Simulation summary

| Compound | Symmetry | System | Functional | Result |
|---|---|---|---|---|
| VSi$_2$ | P6$_2$22, no. 180 | N interstitial migration, highest-energy transition state of (001) in-plane migration, N with 3 Si and 2 V neighbors | r²SCAN | lower vibrational energy ħω of N perpendicular to the migration path (host atoms fixed) 69 meV; energy ħω of the higher of the two N modes transverse to the diffusion path (frozen lattice) 90 meV |
| Ta | Im$\bar{3}$m, no. 229 | N interstitial migration, at the top of the highest barrier on the 3D diffusion pathway, 4 Ta neighboring N | r²SCAN | lower vibrational energy ħω of N perpendicular to the migration path (host atoms fixed) 72 meV; energy ħω of the higher of the two N modes transverse to the diffusion path (frozen lattice) 72 meV |
| HfB$_2$ | P6/mmm, no. 191 | N interstitial migration, at the energy maximum along the (001) in-plane migration path, N 1-fold coordinated by B | r²SCAN | lower vibrational energy ħω of N perpendicular to the migration path (host atoms fixed) 99 meV; energy ħω of the higher of the two N modes transverse to the diffusion path (frozen lattice) 110 meV |
| NbC | Fm$\bar{3}$m, no. 225 | N trapped at a vacancy of C, nearest neighbors of N: 6 Nb | r²SCAN | lowest of the three local vibrational mode energies of N (host atoms fixed) 50 meV; intermediate ħω of the three localized N modes in a rigid host lattice 50 meV; highest of the three localised-mode energies of nitrogen (frozen host) 50 meV |
| W$_2$C | P$\bar{3}$1m, no. 162 | N interstitial migration, N on the C site with that atom kicked out in the ground state, at the highest saddle point for 3D diffusion, where N has 6 W and 1 C neighbors and host C is off-lattice | r²SCAN | lowest of the three local vibrational mode energies of N (host atoms fixed) 58 meV; intermediate ħω of the three localized N modes in a rigid host lattice 65 meV; highest of the three localised-mode energies of nitrogen (frozen host) 65 meV |